MACE-MPA-0 (machine-learned potential) predicts that Ti2Co3Al (Cmmm) (remark: without LO-TO splitting) has a highest-frequency Γ mode without LO–TO splitting of 329 cm⁻¹.
PET-OMat-S (machine-learned potential) predicts that Pt5Li (P4/mmm) (remark: without LO-TO splitting) has a highest-frequency Γ mode without LO–TO splitting of 398 cm⁻¹.
PET-OMat-S (machine-learned potential) predicts that Na2SiSTe2 (I4mm) (remark: without LO-TO splitting) has a highest-frequency Γ mode without LO–TO splitting of 553 cm⁻¹.
MACE-MPA-0 (machine-learned potential) predicts that Sr2SiCN4 (C2/m) (remark: without LO-TO splitting) has a highest-frequency Γ mode without LO–TO splitting of 1951 cm⁻¹.
rVV10 predicts that C28H20N2O4 (C2/c) (at 3 GPa) (remark: without LO-TO splitting) has a highest-frequency Γ mode without LO–TO splitting of 3206 cm⁻¹.
MACE-MPA-0 (machine-learned potential) predicts that Ta8In (I4/mmm) (remark: without LO-TO splitting) has a highest-frequency Γ mode without LO–TO splitting of 148 cm⁻¹.
DFT (PBEsol) gives Sr2RuPt3Si4 (P-4m2) (remark: without LO-TO splitting) a highest-frequency Γ mode without LO–TO splitting of 374 cm⁻¹.
DFT (LDA) predicts that BaSrLi2P2 (P-3m1) (remark: without LO-TO splitting) has a highest-frequency Γ mode without LO–TO splitting of 411 cm⁻¹.
PET-MAD-S 1.6+D3(BJ) (machine-learned potential) predicts that Ag2AlGaSe4 (I-4) (remark: without LO-TO splitting) has a highest-frequency Γ mode without LO–TO splitting of 349 cm⁻¹.
DFT (PBEsol) predicts that MgTaNi2 (P4/mmm) (remark: without LO-TO splitting) has a highest-frequency Γ mode without LO–TO splitting of 273 cm⁻¹.
SevenNet-0+D3(BJ) (machine-learned potential) gives ScY6GaN8 (P3m1) (remark: without LO-TO splitting) a highest-frequency Γ mode without LO–TO splitting of 664 cm⁻¹.
hybrid DFT (HSE06) gives UIr3B2 (P6/mmm) (+1.5% uniaxial strain along [0001]) (remark: doubtful; without LO-TO splitting) a highest-frequency Γ mode without LO–TO splitting of 609 cm⁻¹.